Simulation summary

BaAg2Te2 in Pnma by HISS → calculated band gap 1.81 eV
YRuSb₂(100) slab in P4/nmm, 13.0 Å thick layer by SOGGA (remark: doubtful: it includes the strain energy of another functional's geometry) → surface energy 1.33 J/m²